Compound  Space group  System  Functional  Result
WVC2  No. 174  -  r2SCAN  mean density of states in a window of roughly ±0.4 eV centred on E_F 0.355 states/eV per atom
Ca10CuAg  No. 139  (110) biaxial strain, ε_∥ = +2.4%, ε_⊥ = 0  PBEsol  mean density of states in a window of roughly ±0.4 eV centred on E_F 1.063 states/eV per atom; E_strained − E_unstrained 6.496 meV atom⁻¹; direction-averaged in-plane stress σ_ip (positive for tension) 1.157 GPa
PtPbSeTe  No. 38  -  r²SCAN+rVV10  mean density of states in a window of roughly ±0.4 eV centred on E_F 0.473 states/eV per atom; frequency of the highest optical mode at Γ in the computed cell 207.7 cm^-1
Zr6C5  No. 12  -  r2SCAN  mean density of states in a window of roughly ±0.4 eV centred on E_F 0.250 states/eV per atom